## P solute at the Σ3 (111)[1-10] STGB in fcc Rh, on a Rh site at a distance of 2.2 Å from the grain boundary plane, 1 solute atom per 0.75 nm² of boundary
r²SCAN results
remark: this method missed its lab check
segregation energy relative to a substitutional site in bulk Rh (negative = favorable segregation): -0.07 eV